BaNi3Se4 in C2/m, #12
functional: DFT-r2SCAN
crystal density: 5.39 g/cc
decomposition energy (negative if stable): 95 meV per atom
cohesive energy: 4.03 eV atom⁻¹

manganese(III) oxide (Mn2O3) in Fdd2, #43
functional: r2SCAN+U
crystal density: 5.18 g/cc
experiment: Mn2O3 (bixbyite, Ia-3): density 5.027 g/cm³ (X-ray density from cell volume, diffraction)

ZnRh2SnO6 in P2_1, #4
functional: r2SCAN+rVV10
crystal density: 7.16 g/cc
decomposition energy (negative if stable): 43 meV per atom
cohesive energy: 4.76 eV atom⁻¹

TaMn6Pd in Amm2, #38
functional: DFT-r2SCAN
crystal density: 8.62 g/cc
decomposition energy (negative if stable): 111 meV per atom
cohesive energy: 3.99 eV atom⁻¹
density of states at the Fermi energy: 0.67 per eV per atom

CuAsF5 in P2_1/m, #11
functional: r2SCAN+rVV10
crystal density: 4.13 g/cc
decomposition energy (negative if stable): 160 meV per atom
cohesive energy: 3.61 eV atom⁻¹

Pt2TiGe in Pmm2, #25
functional: DFT-r2SCAN
crystal density: 12.75 g/cc
decomposition energy (negative if stable): 126 meV per atom
cohesive energy: 5.73 eV atom⁻¹
density of states at the Fermi energy: 0.30 per eV per atom

CuGaSnGeAs4 in I-4, #82
functional: DFT-r2SCAN
crystal density: 5.51 g/cc
decomposition energy (negative if stable): 9 meV per atom
density of states at the Fermi energy: 0.01 per eV per atom

YReNSeF2 in P-1, #2
functional: r2SCAN+rVV10
crystal density: 6.79 g/cc
decomposition energy (negative if stable): 88 meV per atom
cohesive energy: 5.92 eV atom⁻¹

IrMo3Te5 in P-1, #2
functional: r2SCAN+rVV10
crystal density: 7.50 g/cc
decomposition energy (negative if stable): 46 meV per atom

Sc10Ti13N27 in C2/m
functional: DFT-r2SCAN
crystal density: 4.39 g/cc
decomposition energy (negative if stable): 49 meV per atom
cohesive energy: 6.47 eV atom⁻¹
density of states at the Fermi energy: 0.10 per eV per atom

Zr2Cr3Si5 in P6_3/mmc, #194
functional: DFT-r2SCAN
crystal density: 4.95 g/cc
decomposition energy (negative if stable): 257 meV per atom
cohesive energy: 4.80 eV atom⁻¹
density of states at the Fermi energy: 0.48 per eV per atom

Cu5InSe4 in P2_1, #4
functional: r2SCAN+rVV10
crystal density: 6.47 g/cc
decomposition energy (negative if stable): 82 meV per atom
cohesive energy: 3.63 eV atom⁻¹
density of states at the Fermi energy: 0.00 per eV per atom

BaZnTi2N4 in P6_122, #178
functional: DFT-r2SCAN
crystal density: 4.39 g/cc
decomposition energy (negative if stable): 15 meV per atom
cohesive energy: 5.28 eV atom⁻¹

Co6O7 in C2/m, #12
functional: r2SCAN+U+rVV10
crystal density: 5.72 g/cc
decomposition energy (negative if stable): 140 meV per atom

Ti2Ta4VCr11 in P-3m1
functional: DFT-r2SCAN
crystal density: 9.78 g/cc
decomposition energy (negative if stable): 41 meV per atom
cohesive energy: 4.66 eV atom⁻¹
density of states at the Fermi energy: 0.55 per eV per atom

Cs4NaPbNS3 in P1
functional: DFT-r2SCAN
crystal density: 4.02 g/cc
decomposition energy (negative if stable): 63 meV per atom
cohesive energy: 3.00 eV atom⁻¹

Ca2MgP2 in Cmc2_1, #36
functional: DFT-r2SCAN
crystal density: 2.35 g/cc
decomposition energy (negative if stable): -9 meV per atom
cohesive energy: 3.78 eV atom⁻¹

Bi2WTe5 in P3, #143
functional: r2SCAN+rVV10
crystal density: 7.96 g/cc
decomposition energy (negative if stable): 135 meV per atom
cohesive energy: 3.33 eV atom⁻¹
density of states at the Fermi energy: 0.34 per eV per atom

Cu2AuGe in Pmma, #51
functional: DFT-r2SCAN
crystal density: 10.40 g/cc
decomposition energy (negative if stable): 32 meV per atom
density of states at the Fermi energy: 0.24 per eV per atom

Na3Os2Sb5 in Pc, #7, NM calculation
functional: DFT-r2SCAN
crystal density: 7.41 g/cc
cohesive energy: 3.38 eV atom⁻¹

Ce2Al7 in Imma, #74
functional: DFT-r2SCAN
crystal density: 4.27 g/cc
decomposition energy (negative if stable): 58 meV per atom
cohesive energy: 4.03 eV atom⁻¹
density of states at the Fermi energy: 0.72 per eV per atom

Fe3Ni in P6_3/mmc, #194
functional: DFT-PBEsol
crystal density: 9.15 g/cc
decomposition energy (negative if stable): 94 meV per atom
density of states at the Fermi energy: 1.30 per eV per atom

CaMgCu4 in F-43m, #216
functional: revTPSS
crystal density: 5.79 g/cc
density of states at the Fermi energy: 0.57 per eV per atom

AgNbS2 in P2_1/m, #11, NM calculation
functional: r2SCAN+rVV10
crystal density: 5.69 g/cc
cohesive energy: 4.90 eV atom⁻¹
density of states at the Fermi energy: 0.056 per eV per atom

AlMo4N5 in Cm, #8
functional: DFT-r2SCAN
crystal density: 8.04 g/cc
decomposition energy (negative if stable): 223 meV per atom
cohesive energy: 5.55 eV atom⁻¹
density of states at the Fermi energy: 0.16 per eV per atom

iron(III) sulfide (Fe2S3) in Cmc2_1, #36
functional: r2SCAN+rVV10
crystal density: 3.34 g/cc
decomposition energy (negative if stable): 116 meV per atom
cohesive energy: 4.26 eV atom⁻¹
experiment: Fe2S3 (phase not stated): density 4.3 g/cm³ (given as specific gravity)

NiAs-type BaO in P63/mmc
functional: DFT-r2SCAN
crystal density: 6.20 g/cc
decomposition energy (negative if stable): 15 meV per atom
cohesive energy: 5.18 eV atom⁻¹
experiment: BaO (Fm-3m): cohesive energy 983 kJ/mol (298 K, standard enthalpy of atomisation); BaO (rock salt, Fm-3m): density 6.001 g/cm³ (296 K, X-ray density)

Ag2RhHfO5 in P2_1/m, #11
functional: DFT-r2SCAN
crystal density: 8.09 g/cc
decomposition energy (negative if stable): 141 meV per atom
cohesive energy: 5.02 eV atom⁻¹

NaSr2CrF8 in P2_1/c, #14
functional: r2SCAN+U
crystal density: 4.03 g/cc
decomposition energy (negative if stable): -6 meV per atom

Ca4TiO2S4 in I4/mmm, #139, NM calculation
functional: DFT-r2SCAN
crystal density: 2.99 g/cc
cohesive energy: 5.41 eV atom⁻¹

TaWCo4B2 in P2_1/m, #11
functional: DFT-r2SCAN
crystal density: 12.27 g/cc
decomposition energy (negative if stable): 66 meV per atom
cohesive energy: 6.20 eV atom⁻¹
density of states at the Fermi energy: 0.47 per eV per atom

cobalt diselenide (CoSe2) in Pnma, #62, NM calculation
functional: DFT-r2SCAN
crystal density: 6.90 g/cc
cohesive energy: 3.57 eV atom⁻¹
density of states at the Fermi energy: 0.423 per eV per atom
experiment: CoSe2 (trogtalite, Pa-3): density 7.12 g/cm³ (calculated from X-ray cell)